We ran GGA-PBEsol on the band of the C-H stretch of CH3 bonded to C (one mode per cell) at the reacting site before the step O-H* + O-Hf(NEtMe)3* → (O)2Hf(NEtMe)2* + HNEtMe (earlier: Hf(NEtMe)4 binds at O-H and loses NEtMe as HNEtMe) on a-SiO2 surface at a coverage of 4.1 OH/nm² (slab model with a cell area of 1.5 nm²) (remark: one small patch, and a learned potential made the glass) and found that its bond length averaged over the stretching bonds is 1.104 Å. When the reaction Si-N + H2 → Si-H + H-N of one molecule with one Si-N bond in amorphous SiOCN with 11% H (modelled as Si40O40N18C10H14) (at one 1.71 Å bond picked as typical, with the attacked Si bonded to 1 O and 3 N, and the leaving N to 3 Si at angles of 117° and 135° to the bond) is calculated with rev-vdW-DF2 on r2SCAN+rVV10 geometries (remark: the same calculation in r2SCAN+rVV10 missed its lab check on reaction energies; the glass is a bond-switching model; the attacked bond doesn't fully break), the product-state energy with the free molecule plus empty glass as the zero of energy (negative = more stable) is 1.99 eV. When Ta-doped Nb(110) (one substitutional Ta in the topmost layer) is calculated with BEEF-vdW on rescaled rev-vdW-DF2 geometries (remark: the same calculation in rev-vdW-DF2 missed its lab check on pure metals), the substitution energy of Ta for Nb relative to bulk Ta and bulk Nb is 0.18 eV and the energy of the impurity at this site relative to the same kind of site 4.6 Å deep (negative means more stable here) is 0.20 eV. We ran GGA-PBEsol on a perovskite-type SrTiO3/CaTiO3 superlattice with (111) interfaces (1 and 1 cation planes in turn, stress-free, space group Pmn21, pseudocubic axes a ≤ b ≤ c) (remark: not checked against measurements) and found that its a-axis lattice constant is 3.842 Å, its cell parameter along the b axis is 3.856 Å, its cell length c is 3.856 Å, its formula-unit volume is 57.12 Å³, its average inter-octahedral bond angle at the shared anions is 160.5 degrees and its largest absolute difference between a cell angle and 90° is 0.2 degrees. We ran LAK with a full core hole on r2SCAN geometries on an O atom (neighbours Ga at 1.82 Å (which has 4 O), Ga at 1.90 Å (5 O), Ga at 1.97 Å (5 O)) in non-crystalline Ga2O3 (pristine, quenched model 3, 1 eV broadening, energies calibrated against the measured ZnO peak) (remark: such values missed their lab check; a learned potential made the glass) and found that its oxygen K-edge XAS onset (0.25 Mb cross-section threshold) is 532.61 eV, its centroid energy of the O K-edge absorption spectrum between 528 and 548 eV is 538.87 eV, its O K-edge NEXAFS peak position (1st of 3) is 534.9 eV, its energy of the 2nd of 3 peaks in the O K-edge XANES is 538.4 eV and its position of the 3rd of 3 oxygen K-edge X-ray absorption peaks is 541.5 eV. We ran PBE0-D3(BJ)/SMD//B3LYP-D4 on the cleavage of the Si–N bond of the silicon nitride cluster model SiF3-N(SiH3)2 by H2SO4 in aqueous solution (extra explicit H2O: 3, etchant: 1 mol/L, preassociated, mechanism: associative) (remark: this method missed its lab check; no saddle was found, so a constrained structure stands in for it) and found that its Gibbs free energy of the first transition state (Si-O bond formation) relative to the separated reactants at 25 °C is 53.7 kJ/mol. We ran LAK ΔSCF on r2SCAN geometries on a Zn atom (neighbours O at 1.93, 1.95, 1.95 and 2.05 Å; nearest metal Zn at 2.78 Å) in amorphous phase of In-Ga-Zn-O with 2:1:2 cation stoichiometry (quenched structure 4, no defects) (remark: not checked against measurements; a learned potential made the glass) and found that its Zn 2p core-level binding energy shift relative to the Zn average in the defect-free film is 0.08 eV. When a free-standing (111) nanofilm (thickness 1.23 nm) of CoSi2 (No. 225) (conduction along [10-1] at 300 K, slab of 12 atomic layers cleaved to leave Si 0.77 Å above the underlying Co plane on each face, ordered array of 8.2 O adatoms per nm² on the upper face) is calculated with RPBE on rescaled r2SCAN geometries (remark: not checked against measurements), the ballistic conductance divided by width (G_b/W) is 12.7 G₀/nm, the ballistic conductance normalised to cross-sectional area is 0.794 ×10¹⁵ S/m², the ballistic conductance per unit area normalised by its bulk value is 1.01, the σ/σ_bulk in the constant relaxation time approximation with τ = τ_bulk is 0.731 and the ballistic conductance relative to the clean film along the same crystal direction is 0.951. We ran rev-vdW-DF2//r2SCAN+rVV10 on the reaction SiHCl3(g) → SiCl3* + H* (dissociative adsorption) at two neighbouring rebonded atoms at a step's foot (bare Si and bare Si) on otherwise H-covered Si(001)-(2×1) with SB steps (rebonded) (4.73 nm² simulation cell) (remark: not checked against measurements) and found that its adsorption energy before reaction (negative if bound) is -0.41 eV and its E(product) − E(separated reactants) is -2.73 eV. When O vacancy with added S near the amorphous HfO2/amorphous In3GaZn2O8 interface (depth in a-In3GaZn2O8 = 0.5 Å, relative to interface 1) is calculated with r²SCAN (remark: one site in one model; a metastable level in HSE06; the glass itself may hold the carrier; the same calculation in HSE06 missed its lab check), the (+2/+1) charge transition level above the VBM of amorphous In3GaZn2O8 is 0.85 eV. When acac detachment on Al/Sc-terminated Al3Sc(111) (Al(N(CH3)2)(acac) → Al(N(CH3)2) + acac, all species adsorbed) (acac: acetylacetonate) is calculated with harmonic transition-state theory on r2SCAN+rVV10//rev-vdW-DF2 (remark: the same calculation in rev-vdW-DF2 missed its lab check on barriers; DFT didn't follow the whole path), the log10(k_f/s⁻¹) at 200 °C is 2.1, the log10(k_f/s⁻¹) at 300 °C is 4.1, the log10(k_f/s⁻¹) at 400 °C is 5.4 and the log10(k_rev/s⁻¹) at 300 °C, per site at unit coverages is 5.9. When an O atom (bonded to 1 In, 1 Ga and 2 Zn at 1.92 to 2.23 Å) in amorphous phase of In-Ga-Zn-O with 2:1:3 cation stoichiometry (quenched structure 1, no defects) is calculated with HSE06 on r2SCAN geometries (remark: such values missed their lab check; a learned potential made the glass; the sign means little, as η is near 1), the C_Q (e²qQ/h) of ¹⁷O is 2.10 MHz. We ran ωB97M-V//ωB97X-D3(BJ) on gaseous Ta(vinyl)Cl4 (name: tetrachloro(vinyl)tantalum) and found that its C 2p contribution to the hole orbital after ionisation without geometry relaxation is 77 %, its Cl 3p contribution to the hole orbital after ionisation without geometry relaxation is 16 % and its rms radius of the orbital vacated by ionization without geometry relaxation is 1.8 Å. We ran ωB97M-V/SMD//B3LYP-D4 with no outer waters on aqueous [TiO(C2F3O2)(OH)(H2O)3] (distorted octahedral, singlet, ligand bound by 1 carboxyl O; ligand, in any protonation state: trifluoroacetate) and found that its Ti–O(carboxy) WBI is 0.35, its WBI for the terminal Ti–oxo bond is 1.94, its WBI(Ti–OH) is 0.88, its minimum Ti–water Wiberg bond order is 0.13 and its maximum titanium–water bond order (Wiberg) is 0.34. When the reaction 13/3 Al(CH3)3(g) + TiF4(g) → Al3Ti(s) + 4/3 AlF3(g) + 13/2 C2H6(g) is calculated with rev-vdW-DF2 (remark: this method missed its lab check, putting depositions too far uphill), the reaction energy from total electronic energies is -4.94 eV, the Δ_rG at 200 °C, p_i = 1 bar for every gas is -4.42 eV, the Δ_rG at 300 °C, p_i = 1 bar for every gas is -4.41 eV and the Δ_rG at 400 °C, p_i = 1 bar for every gas is -4.38 eV. We ran HSE06 on r2SCAN+rVV10 geometries on the tetragonal (P42/nmc) phase of ZrO2 doped with Y on 6.25% of cation sites, with 1.56% of the O sites vacant for charge compensation (lattice-matched to the polar phase's (001) plane under -3% biaxial strain, own minimum-energy orientation, cation disorder from a single Zr30Y2O63 SQS) (remark: the same calculation in r2SCAN+rVV10 missed its lab check) and found that its energy difference from the polar Pca2_1 film, E − E_film(Pca2_1) is -29.0 meV per formula unit. We ran HSE on free-standing 1T-SnS2 monolayer with Te at the S site (remark: such sites, shapes and spins missed their lab check) and found that its net spin magnetic moment (q = +2) is 0.0 μ_B, its shortest Te–S bond length, charge state +2 is 2.46 Å, its Bader charge of the Te atom in charge state +2 is 0.08 e, its net spin magnetic moment (q = +1) is 1 μ_B, its shortest Te–Sn bond length, charge state +1 is 2.92 Å and its Bader charge of the Te atom in charge state +1 is -0.20 e. We ran RPBE//rev-vdW-DF2 on atomic O adsorbed on Rh(111) precovered with 1.9 (Cp) per nm² (1.57 nm² cell) (remark: the same calculation in rev-vdW-DF2 missed its lab check on clean surfaces; the clean surface's cell may differ in width) and found that its E_ads − E_ads(clean surface), positive if weaker is 0.06 eV. We ran PBEsol on HSE06 geometries on Ni_i in GaN (charge +1, spin 1/2, about Cs symmetry, nucleus: N with 4 Ga at 1.94 to 2.07 Å and 1 Ni at 1.98 Å, 1.98 Å from the atom with the most spin, mean of 2 alike) and found that its ¹⁴N Fermi contact hyperfine constant is 6.41 MHz, its nitrogen-14 anisotropic hyperfine parameter (A∥ − a)/2 is 3.38 MHz, its e²Qq/h (¹⁴N) is 1.21 MHz and its atomic spin population (Voronoi partitioning) is 0.058 electrons. We ran r²SCAN on Ar_i in 3C-SiC and found that its d_min(Ar–C), q = +2 is 1.76 Å, its d_min(Ar–C), q = +1 is 1.76 Å and its d_min(Ar–C), q = 0 is 1.77 Å. We ran ωB97M-V//ωB97X-D3(BJ) on gaseous LaH3 (name: lanthanum trihydride) (remark: not checked against measurements) and found that its vertical ionisation energy (VIE) is 9.11 eV, its adiabatic ionization potential with rearrangement of the cation is 6.59 eV, its vertical electron affinity is 0.64 eV, its EA_adiab is 0.72 eV and its vertical detachment energy of the anion is 0.81 eV. We ran PBE0-D3(BJ) on gaseous BI2 and found that its permanent dipole moment is 0.57 D, its energy of the highest occupied molecular orbital is -6.03 eV, its calculated energy difference between the LUMO and the HOMO is 3.48 eV, its ZPE is 8.0 kJ/mol, its standard-state entropy at 298 K is 309 J/(mol K) and its harmonic ν̃ of the most intense IR band is 774 cm-1. When an O atom (bonded to 2 Ga and 2 Zn; 3.28 Å from the defect) at an O vacancy (charge 0; the missing O was bonded to 1 Ga and 3 Zn; nearest metals Ga at 1.6 Å, Zn at 1.7 Å, Zn at 2.5 Å, Zn at 2.6 Å and Zn at 3.7 Å) in a-InGaZnO4 (low density, 5.24 g/cc) is calculated with r²SCAN (remark: such values missed their lab check; a learned potential made the glass), the C_Q (e²qQ/h) of ¹⁷O is 3.04 MHz and the η (EFG) is 0.41. We ran GGA-PBEsol on tetragonal Ta5Si3 (r2SCAN-optimized geometry) and found that its ballistic conductance per unit area across the (001) plane is 0.455 ×10¹⁵ S/m², its ballistic conductance per unit area across the (100) plane is 0.417 ×10¹⁵ S/m², its ballistic conductance per unit area across the (110) plane is 0.424 ×10¹⁵ S/m², its ballistic conductance per unit area across the (101) plane is 0.432 ×10¹⁵ S/m² and its ballistic conductance per unit area across the (111) plane is 0.434 ×10¹⁵ S/m². When dissociative electron ionisation of an isolated NbO2F molecule giving neutral NbOF, O⁺ and 2 outgoing electrons is calculated with PBE0-D3(BJ)//ωB97X-D3(BJ) (remark: not checked against measurements), the thermodynamic threshold energy at 0 K is 20.41 eV. When LuRuGe (No. 62) (r²SCAN geometry, b < a < c setting) is calculated with r²SCAN, the ⟨v_F⟩ is 3.23 ×10⁵ m/s. When 1/2[110](001) slip in Pd (No. 225) is calculated with LDA on r2SCAN geometries (remark: not checked against measurements), the unstable SFE with out-of-plane relaxation only is 866 mJ/m². We ran r²SCAN on RuAl (No. 221) (uniaxial tension along [111] superimposed on a constant hydrostatic pressure of 8 GPa, other stress components relaxed, stress and strain relative to the hydrostatic state) (remark: run without spin, though a magnetic state lies lower at the highest stress) and found that its true tensile stress σ at ε = 1% is 3.57 GPa, its true tensile stress σ at ε = 2.5% is 8.34 GPa, its true tensile stress σ at ε = 5% is 15.0 GPa, its true tensile stress σ at ε = 7.5% is 20.1 GPa, its true tensile stress σ at ε = 10% is 23.9 GPa and its true tensile stress σ at ε = 12.5% is 26.4 GPa. We ran LAK + defect scattering theory on Si_i in Zr2Si (No. 140) (remark: not checked against measurements) and found that its Δρ_0,avg/c in the dilute limit is 36.2 μΩ cm per at.%. We ran GGA-PBEsol on the band of the Mo-F stretch of F bonded to Mo (2 modes per cell) at the reacting site after the step N-MoF5* + N2H4 → N-MoF4(NHNH2)* + HF (earlier: MoF6 binds at N-H and loses F as HF; one surface proton had also moved) on β-Si3N4(0001) with 6.0 NH2 and 6.0 NH per nm² (1.5 nm² cell) (remark: such values missed their lab check in r2SCAN+rVV10; the product may have lower forms; less sure, as it couples to atoms that were held) and found that its intensity-weighted harmonic frequency ΣI_iω_i/ΣI_i is 540 cm-1. We ran r2SCAN + transition-state theory with r2SCAN vibrations on ruthenium–silicon divacancy in Ru2Si (No. 62) (remark: this method missed its lab check on diffusion in compounds; its lowest form is 2 × Ru vacancy plus Ru on Si's site; a lower path may exist; uses lower magnetic states in which it wasn't relaxed) and found that its log10 of the defect diffusion coefficient along the c axis in cm²/s at 300 °C is -19.8. We ran r2SCAN+rVV10 on N-covered Al(110) at a coverage of 17.8 N atoms/nm², starting from the clean surface (in-plane supercell area: 0.90 nm2) (remark: a rebuilt layer, which a real surface needn't reach) and found that its no. of broken back bonds (whole cell) is 48.